Calculated properties

* β-Si3N4 [P63/m], Ir on Si's site, net spin 2 μB at charge -1 and 1 μB at charge -2: HISS (remark: the spin is unsure; this method missed its lab check) transition level above valence band (-1/-2) 4.55 eV, transition level below conduction band (-1/-2) 2.07 eV
* interstitial O in amorphous In-Ga-Zn oxide (In:Ga:Zn = 3:2:1), at a site where it rests at charge 0 as a peroxide ion, with O bonded to Ga at 1.97 Å, Ga at 2.02 Å, Zn at 2.15 Å, and O bonded to In at 2.18 Å, Zn at 2.24 Å: HSE (remark: a learned potential made the glass; not checked against measurements, and a related check on crystals missed; one site in one model) transition level above valence band (0/-2) 1.70 eV
* cubic BAs [F-43m, no. 216], chlorine-on-arsenic substitution: DD-RSH-CAM transition level above valence band (+2/+1) 0.41 eV, transition level below conduction band (+2/+1) 1.38 eV, transition level above valence band (+1/0) 0.80 eV, transition level below conduction band (+1/0) 0.99 eV
* α-quartz SiO2, silicon–oxygen divacancy, M_tot = 1 μ_B at q = +1, M_tot = 0 μ_B at q = 0: HSE (remark: one charge is never the lowest (negative U)) transition level above valence band (+1/0) 1.23 eV, transition level below conduction band (+1/0) 6.59 eV
* monoclinic ZrO2 [P21/c], Tc on Zr's site, in its lowest form at each charge: DD-r2SCAN (remark: not checked against measurements) transition level above valence band (+1/0) 2.20 eV, pressure coefficient of the transition level's height above the valence band (+1/0) 38 meV/GPa, pressure coefficient of the transition level's depth below the conduction band (+1/0) -36 meV/GPa
* an adatom of Ta on free-standing monolayer 2H-WSe2: rev-vdW-DF2 (remark: the same atoms are lower as another defect; such values missed their lab check) transition level above valence band (+1/0) 0.68 eV, transition level below conduction band (+1/0) 0.91 eV, transition level relative to the vacuum level (+1/0) -4.63 eV, transition level above valence band (0/-1) 1.40 eV, transition level below conduction band (0/-1) 0.20 eV, transition level relative to the vacuum level (0/-1) -3.92 eV
* interstitial O in non-crystalline In-Zn oxide of metal ratio In:Zn = 5:1, at a site where it rests at charge 0 as a peroxide ion, with O bonded to In at 2.31 Å, In at 2.36 Å, In at 2.42 Å, and O bonded to Zn at 2.06 Å, In at 2.20 Å, In at 2.39 Å: HSE06 (relaxed in HSE06) (remark: a learned potential made the glass; not checked against measurements, and a related check on crystals missed; one site in one model) transition level above valence band (0/-2) 1.77 eV
* Sn on Te's site in free-standing monolayer 2H-MoTe2: dielectric-dependent range-separated hybrid r2SCAN (remark: such values missed their lab check) transition level above valence band (+1/0) 0.29 eV, transition level below conduction band (+1/0) 1.61 eV, transition level relative to the vacuum level (+1/0) -5.10 eV, transition level above valence band (0/-1) 1.16 eV, transition level below conduction band (0/-1) 0.75 eV, transition level relative to the vacuum level (0/-1) -4.24 eV
* substitutional vanadium (V_W) in free-standing ML 2H-WS2 at 2% tensile biaxial strain: r2SCAN+rVV10 (remark: such values missed their lab check) transition level above valence band (+1/0) -0.30 eV, transition level below conduction band (+1/0) 1.77 eV, transition level relative to the vacuum level (+1/0) -6.12 eV, transition level above valence band (0/-1) 0.57 eV, transition level below conduction band (0/-1) 0.90 eV, transition level relative to the vacuum level (0/-1) -5.24 eV
* an adatom of Ni on free-standing monolayer 2H-MoS2: r2SCAN+rVV10 (remark: such values missed their lab check) transition level above valence band (+1/0) 0.02 eV, transition level below conduction band (+1/0) 1.74 eV, transition level relative to the vacuum level (+1/0) -6.14 eV
* monoclinic Ga2O3, tellurium-on-oxygen substitution, O site surrounded by 3 Ga atoms averaging 1.91 Å away, m_tot(q = +5) = 1 μB, m_tot(q = +4) = 0 μB: HISS (remark: it has rearranged away from the named sites; one charge is never the lowest (negative U); the same atoms are lower as another defect; an unsure charge correction; this method missed its lab check) transition level above valence band (+5/+4) 1.56 eV, transition level below conduction band (+5/+4) 3.83 eV
* fluorite CeO2, interstitial copper: HSE (remark: a lower state may be missing; less sure for a partly filled d or f shell; r2SCAN misplaces the host's 4f levels; the host's gap may be too narrow; this method missed its lab check) transition level above valence band (+3/+2) 0.62 eV, transition level below conduction band (+3/+2) 3.00 eV, transition level above valence band (+2/+1) 1.73 eV, transition level below conduction band (+2/+1) 1.90 eV